compound & symmetry & theory & hole Fröhlich mass [m_e] & electron Fröhlich mass [m_e] \\
\hline
Ca$_{2}$Ga$_{2}$SiO$_{6}$(OH)$_{2}$ & I-42m & r2SCAN & 16 & 0.47 \\
MgB9N & R-3m & r2SCAN & 1.3 & 0.44 \\
CdGaON & Pca2$_{1}$ & r2SCAN & 1.4 & 0.15 \\
rock-salt BaO & Fm-3m & r2SCAN & 1.4 & 0.54 \\
ordered Ga$_{0.2}$Al$_{0.8}$P & Imm2 & r2SCAN & 0.75 & 0.37 \\
CuBSeS & Cc & r2SCAN & 0.54 & 0.45 \\
luzonite-type Ga$_{0.75}$Al$_{0.25}$As & - & r2SCAN & 0.43 & 0.079 \\
ordered Mg$_{0.5}$Hg$_{0.5}$S & P3m1 & r2SCAN & 0.87 & 0.15 \\